Calculated properties

crystal, space group, case, functional, remark, result
GaBi, Pm-3m, -, PBEsol, -, cell volume per atom 24.4 Å³ per atom
Sr2ScNbO6, I4/m, +1.5% uniaxial strain along [100], r2SCAN, doubtful: the result may have an error that comes from the set-up or the analysis, CBM effective mass 0.79 mₑ
PbSiCSn, P3m1, -, rev-vdW-DF2, -, cell volume per atom 20.9 Å³ per atom
GeSi3, "R3m, No. 160", -, SCAN, -, cell volume per atom 20.7 Å³ per atom
Fe2O9Te3, "P63/m, No. 176", -, PBE+U, -, magnetic moment 0.00 μ_B/atom
CdHg3STe3, "Pmm2, No. 25", uniaxial strain ε = +1.5% along [100], PET-OMAD-S (machine-learned potential), -, cell volume per atom 32.1 Å³ per atom
GaIn2Te6Y, "P-6m2, No. 187", -, PBEsol, -, theoretical energy band gap 0.00 eV
BiCoZr, "F-43m, No. 216", -, LDA, -, lowest ω_opt(Γ) (< 0 if imaginary) 183.3 cm⁻¹